Calculated properties

formula & system & theory & remark & C_Q(²H) [MHz] & quadrupolar asymmetry \\
\hline
a-InGaZnO4 at a low density of 5.24 g/cm³ & H atom (of a hydroxyl; nearest O at 0.984 and 2.06 Å; its O has Ga at 1.96 Å (which has 4 O), Zn at 2.04 Å (5 O), In at 2.52 Å (6 O)) at interstitial H (charge +1; as a hydroxyl; nearest metals Ga at 2.4 Å, Zn at 2.5 Å, In at 2.9 Å, Zn at 2.9 Å and Zn at 3.0 Å) & LAK on r²SCAN geometries & such values missed their lab check, which had only other elements; a learned potential made the glass; includes a lasting rearrangement of the glass & 0.238 & 0.04 \\
amorphous phase of In-Ga-Zn-O with 2:1:1 cation stoichiometry & H atom (neighbours Ga at 1.61 Å (which has 3 O), Zn at 1.85 Å (3 O); nearest O at 2.78 and 2.86 Å) at an O vacancy holding one H (charge +1; as H on metal; the missing O was bonded to 1 Ga and 2 Zn; nearest metals Ga at 1.9 Å, Zn at 2.0 Å, Zn at 2.8 Å, Zn at 3.0 Å and Zn at 3.3 Å) & LAK on r²SCAN geometries & such values missed their lab check, which had only other elements; a learned potential made the glass & 0.076 & 0.23 \\
amorphous phase of In-Ga-Zn-O with 1:3:6 cation stoichiometry & H atom (neighbours Ga at 1.55 Å (which has 3 O); nearest O at 2.67 and 2.73 Å) at an O vacancy holding two H (charge 0; as two H on metals; the missing O was bonded to 1 Ga and 3 Zn; nearest metals Zn at 2.0 Å, Zn at 2.1 Å, Ga at 2.6 Å, Zn at 2.8 Å and Zn at 3.3 Å) & LAK on r²SCAN geometries & such values missed their lab check, which had only other elements; a learned potential made the glass & 0.078 & 0.03 \\
amorphous phase of In-Ga-Zn-O with 3:1:2 cation stoichiometry & H atom (neighbours In at 1.81 Å (which has 4 O), In at 2.28 Å (5 O), In at 2.43 Å (5 O); nearest O at 2.48 and 2.73 Å) at an O vacancy holding two H (charge +2; as one H on metal and a hydroxyl; the missing O was bonded to 4 In; nearest metals In at 2.0 Å, In at 2.2 Å, In at 2.3 Å, In at 2.5 Å and Ga at 3.5 Å) & r2SCAN meta-GGA & such values missed their lab check, which had only other elements; a learned potential made the glass; includes a lasting rearrangement of the glass & 0.045 & 0.20 \\
amorphous phase of In-Ga-Zn-O with 4:2:3 cation stoichiometry & H atom (neighbours In at 1.89 Å (which has 5 O), In at 1.93 Å (4 O); nearest O at 2.46 and 2.58 Å) at an O vacancy holding two H (charge 0; as two H on metals; the missing O was bonded to 3 In; nearest metals In at 1.9 Å, In at 2.2 Å, In at 2.3 Å, Zn at 2.9 Å and Zn at 3.2 Å) & LAK on r²SCAN geometries & such values missed their lab check, which had only other elements; a learned potential made the glass & 0.071 & 0.05 \\
amorphous phase of In-Ga-Zn-O with 2:2:1 cation stoichiometry & H atom (of a hydroxyl; nearest O at 0.973 and 2.33 Å; its O has Ga at 2.08 Å (which has 5 O), In at 2.23 Å (6 O), In at 2.33 Å (5 O)) at interstitial H (charge +1; as a hydroxyl; nearest metals Ga at 2.5 Å, In at 2.7 Å, Ga at 2.8 Å, Zn at 2.8 Å and In at 2.9 Å) & HSE06 on r²SCAN geometries & such values missed their lab check, which had only other elements; a learned potential made the glass & 0.273 & 0.03 \\
amorphous ternary oxide containing indium and gallium in a mole ratio of 3 to 1 & H atom (of a hydroxyl; nearest O at 0.973 and 2.29 Å; its O has In at 2.21 Å (which has 6 O), In at 2.25 Å (6 O), In at 2.41 Å (7 O)) at interstitial H (charge +1; as a hydroxyl; nearest metals In at 2.7 Å, In at 2.8 Å, In at 2.8 Å, Ga at 3.0 Å and In at 3.2 Å) & LAK on r²SCAN geometries & such values missed their lab check, which had only other elements; a learned potential made the glass; includes a lasting rearrangement of the glass & 0.279 & 0.02 \\
amorphous In-Zn oxide (In:Zn = 1:5) & H atom (of a hydroxyl; nearest O at 1.021 and 1.52 Å; its O has Zn at 2.00 Å (which has 3 O), Zn at 2.01 Å (4 O), Zn at 2.02 Å (4 O)) at interstitial H (charge -1; as a hydroxyl; nearest metals Zn at 2.4 Å, Zn at 2.5 Å, Zn at 2.5 Å, Zn at 2.6 Å and Zn at 2.7 Å) & LAK on r²SCAN geometries & such values missed their lab check, which had only other elements; a learned potential made the glass; metals trap two of the electrons, and in HSE06 such forms are almost never as stable as charge +1; includes a lasting rearrangement of the glass & 0.140 & 0.11 \\
amorphous phase of In-Ga-Zn-O with 1:1:2 cation stoichiometry & H atom (of a hydroxyl; nearest O at 0.988 and 1.95 Å; its O has Zn at 2.03 Å (which has 4 O), Zn at 2.07 Å (4 O), In at 2.27 Å (6 O)) at interstitial H (charge +1; as a hydroxyl; nearest metals Zn at 2.2 Å, Zn at 2.5 Å, Zn at 2.5 Å, In at 2.7 Å and Zn at 3.1 Å) & r2SCAN meta-GGA & such values missed their lab check, which had only other elements; a learned potential made the glass & 0.231 & 0.03 \\
amorphous In-Ga-Zn oxide (In:Ga:Zn = 5:1:3) & H atom (of a hydroxyl; nearest O at 0.987 and 1.81 Å; its O has Zn at 2.07 Å (which has 4 O), In at 2.19 Å (6 O), In at 2.29 Å (6 O)) at interstitial H (charge -1; as a hydroxyl; nearest metals Zn at 2.4 Å, Zn at 2.4 Å, In at 2.7 Å, In at 2.7 Å and Ga at 2.7 Å) & LAK on r²SCAN geometries & such values missed their lab check, which had only other elements; a learned potential made the glass; it may ionize in a larger cell; metals trap two of the electrons, and in HSE06 such forms are almost never as stable as charge +1 & 0.226 & 0.06 \\
amorphous ternary oxide containing indium and zinc in a mole ratio of 1 to 1 & H atom (of a hydroxyl; nearest O at 0.979 and 2.26 Å; its O has In at 2.27 Å (which has 6 O), In at 2.31 Å (5 O), In at 2.41 Å (5 O)) at interstitial H (charge -1; as a hydroxyl; nearest metals In at 2.6 Å, In at 2.7 Å, In at 2.7 Å, Zn at 2.9 Å and Zn at 3.1 Å) & r2SCAN meta-GGA & such values missed their lab check, which had only other elements; a learned potential made the glass; metals trap two of the electrons, and in HSE06 such forms are almost never as stable as charge +1; includes a lasting rearrangement of the glass & 0.263 & 0.05 \\
amorphous phase of In-Ga-Zn-O with 1:2:1 cation stoichiometry & H atom (neighbours Zn at 1.69 Å (which has 3 O), Zn at 1.71 Å (3 O); nearest O at 2.89 and 2.91 Å) at an O vacancy holding one H (charge -1; as H on metal; the missing O was bonded to 1 Ga and 3 Zn; nearest metals Zn at 1.7 Å, Zn at 1.8 Å, Zn at 2.3 Å, Ga at 2.8 Å and In at 3.5 Å) & LAK on r²SCAN geometries & such values missed their lab check, which had only other elements; a learned potential made the glass; metals trap two of the electrons, and in HSE06 such forms are almost never as stable as charge +1 & 0.054 & 0.54 \\
amorphous ternary oxide containing indium and gallium in a mole ratio of 2 to 1 & H atom (neighbours In at 1.86 Å (which has 5 O), In at 2.13 Å (5 O); nearest O at 2.65 and 2.73 Å) at an O vacancy holding two H (charge 0; as two H on metals; the missing O was bonded to 4 In; nearest metals In at 2.1 Å, In at 2.2 Å, In at 2.6 Å, In at 2.6 Å and In at 3.5 Å) & r2SCAN meta-GGA & such values missed their lab check, which had only other elements; a learned potential made the glass & 0.036 & 0.61 \\
amorphous In-Ga oxide (In:Ga = 1:1) & H atom (neighbours Ga at 1.70 Å (which has 5 O), In at 2.00 Å (5 O); nearest O at 2.48 and 2.55 Å) at interstitial H (charge -1; as H on metal; nearest metals Ga at 1.7 Å, In at 2.0 Å, Ga at 2.7 Å, In at 3.3 Å and In at 3.3 Å) & HSE06 on r²SCAN geometries & such values missed their lab check, which had only other elements; a learned potential made the glass; usually not the lowest form at this charge & 0.075 & 0.04 \\
amorphous phase of In-Ga-Zn-O with 4:1:1 cation stoichiometry & H atom (neighbours In at 1.91 Å (which has 5 O), In at 2.23 Å (4 O); nearest O at 2.62 and 2.64 Å) at an O vacancy holding one H (charge +1; as H on metal; the missing O was bonded to 3 In and 1 Ga; nearest metals In at 2.1 Å, Ga at 2.2 Å, In at 2.3 Å, In at 2.7 Å and Zn at 3.0 Å) & HSE06 on r²SCAN geometries & such values missed their lab check, which had only other elements; a learned potential made the glass & 0.023 & 0.18 \\
amorphous phase of In-Ga-Zn-O with 1:1:4 cation stoichiometry & H atom (neighbours Zn at 1.62 Å (which has 3 O), Zn at 1.80 Å (3 O), Zn at 2.23 Å (4 O); nearest O at 2.46 and 2.82 Å) at an O vacancy holding one H (charge -1; as H on metal; the missing O was bonded to 1 In and 3 Zn; nearest metals Zn at 1.6 Å, Zn at 1.8 Å, In at 2.0 Å, Zn at 2.1 Å and Zn at 3.5 Å) & r2SCAN meta-GGA & such values missed their lab check, which had only other elements; a learned potential made the glass; it may ionize in a larger cell; metals trap two of the electrons, and in HSE06 such forms are almost never as stable as charge +1 & 0.054 & 0.62 \\
amorphous phase of In-Ga-Zn-O with 5:1:6 cation stoichiometry & H atom (neighbours Ga at 1.65 Å (which has 3 O), In at 1.89 Å (4 O); nearest O at 2.75 and 2.76 Å) at an O vacancy holding one H (charge +1; as H on metal; the missing O was bonded to 1 In, 1 Ga and 1 Zn; nearest metals Ga at 1.8 Å, In at 2.0 Å, Zn at 2.8 Å, In at 3.4 Å and Zn at 3.7 Å) & r2SCAN meta-GGA & such values missed their lab check, which had only other elements; a learned potential made the glass & 0.070 & 0.34 \\
amorphous ternary oxide containing indium and gallium in a mole ratio of 1 to 2 & H atom (of a hydroxyl; nearest O at 0.971 and 2.34 Å; its O has In at 2.14 Å (which has 6 O), In at 2.24 Å (6 O), In at 2.31 Å (5 O)) at interstitial H (charge -1; as a hydroxyl; nearest metals In at 2.4 Å, In at 2.7 Å, In at 2.7 Å, In at 2.8 Å and In at 3.0 Å) & LAK on r²SCAN geometries & such values missed their lab check, which had only other elements; a learned potential made the glass; it may ionize in a larger cell; metals trap two of the electrons, and in HSE06 such forms are almost never as stable as charge +1; includes a lasting rearrangement of the glass & 0.278 & 0.06 \\
amorphous ternary oxide containing indium and zinc in a mole ratio of 1 to 2 & H atom (of a hydroxyl; nearest O at 0.979 and 1.86 Å; its O has Zn at 2.04 Å (which has 4 O), In at 2.17 Å (6 O), In at 2.24 Å (5 O)) at interstitial H (charge +1; as a hydroxyl; nearest metals Zn at 2.5 Å, In at 2.5 Å, In at 2.7 Å, In at 2.7 Å and In at 2.8 Å) & LAK on r²SCAN geometries & such values missed their lab check, which had only other elements; a learned potential made the glass & 0.243 & 0.03 \\
amorphous phase of In-Ga-Zn-O with 2:1:3 cation stoichiometry & H atom (of a hydroxyl; nearest O at 1.014 and 1.52 Å; its O has Zn at 1.98 Å (which has 4 O), In at 2.16 Å (5 O), Zn at 2.33 Å (4 O)) at an O vacancy holding two H (charge +2; as one H on metal and a hydroxyl; the missing O was bonded to 1 In and 2 Zn; nearest metals Zn at 1.9 Å, In at 2.2 Å, Zn at 2.4 Å, In at 3.1 Å and Zn at 3.6 Å) & r2SCAN meta-GGA & such values missed their lab check, which had only other elements; a learned potential made the glass & 0.155 & 0.08 \\